Calculated properties

According to VASP (PBEsol), Si with 1×10¹⁴ cm⁻³ Al at −0.3% strain has an E_b of 42.8 meV, a root mean square (RMS) radius of 2.62 nm and a freeze-out temp. of 60.4 K.